Calculations on an N atom (bonded to 2 C and Ti; one of 2 alike) of intact adsorbed Ti(NMe2)4 on clean surface of InGaZnO4 in the amorphous phase (adsorbate coverage of 0.86 per nm²) with r2SCAN+rVV10 (remark: one small patch, and a learned potential made the glass; at best metastable, as a reacted form is lower) yield a bond length N-C of 1.45 Å, a bond length N-Ti of 1.93 Å and a height above the adsorbate-free surface's top heavy atom of 1.8 Å.
Calculations on the P–N complex (P_Si–N_i) in 4H-CSi in P63mc, No. 186 (4H polytype, charge state 0, point group Cs) with PBEsol at r2SCAN's lattice yield a bond length N-C (at the defect) of 1.415 Å and a bond length P-N (at the defect) of 1.580 Å.
Calculations on an N atom (in C8H25N4Zr; bonded to 2 C and Zr; one of 3 alike) of reacted Zr(NMe2)4 (turned into C8H25N4Zr (with H from the slab, on O)) on OH- and H-passivated Si(100)-2×1 (one of each per dimer, OH lining one side of the row and H the other) (adsorbate coverage of 0.85 per nm²) with r2SCAN+rVV10 (remark: other products may be lower) yield a bond length N-C of 1.44 Å, a bond length N-Zr of 2.06 Å and a height above the adsorbate-free surface's top heavy atom of 3.2 Å.
Calculations on an N atom (bonded to 2 C and Si, and to Ti of the surface) of intact adsorbed SiMe2(NMe2)2 on clean C54-TiSi2(001) (adsorbate coverage of 0.64 per nm²) with r2SCAN+rVV10 (remark: the thin slab distorts; the surface is metastable, as it has a lower form) yield a bond length N-C of 1.49 Å, a bond length N-Si of 1.82 Å, a bond length N-Ti (to the surface) of 2.47 Å and a height above the adsorbate-free surface's top heavy atom of 2.6 Å.
Calculations on an N atom (bonded to 2 C and Si, and to Hf of the surface) of intact adsorbed SiMe3(NMe2) on fluorinated (-111) facet of m-HfO2 (θ_F = 18.3 nm⁻²) (adsorbate coverage of 0.76 per nm²) with r2SCAN+rVV10 (remark: the surface is metastable, as it has a lower form; a bond of the surface opens) yield a bond length N-C of 1.50 Å, a bond length N-Si of 1.85 Å, a bond length N-Hf (to the surface) of 2.28 Å and a height above the adsorbate-free surface's top heavy atom of 2.0 Å.
Calculations on an N atom (bonded to C and N, and to Ru of the surface) of intact adsorbed 1,2,4-triazole on bare Ru(0001) slab (adsorbate coverage of 0.99 per nm²) with r2SCAN+rVV10 yield a bond length N-C of 1.36 Å, a bond length N-N of 1.45 Å, a bond length N-Ru (to the surface) of 2.18 Å and a height above the adsorbate-free surface's top heavy atom of 2.1 Å.
With r2SCAN+rVV10, we obtain for an N atom (in C6H17N2OZr; bonded to 2 C and Zr) of the adsorbed product of the step O-Zr(NEtMe)3* + H2O → O-Zr(NEtMe)2(OH)* + HNEtMe (earlier: Zr(NEtMe)4 binds at O-H and loses NEtMe as HNEtMe) on hydroxylated monoclinic ZrO2(-111), with 4.5 bridging OH per nm² (coverage 0.75 per nm²) (remark: the product may have lower forms) a bond length N-C of 1.45 Å, a bond length N-Zr of 2.09 Å and a height above the adsorbate-free surface's top heavy atom of 3.2 Å.
Calculations on an N atom (bonded to 2 C, and to Al of the surface) of intact adsorbed pyridine on NiAl(110) (clean surface) (adsorbate coverage of 1.08 per nm²) with r2SCAN+rVV10 yield a bond length N-C of 1.34 Å, a bond length N-Al (to the surface) of 2.08 Å and a height above the adsorbate-free surface's top heavy atom of 2.3 Å.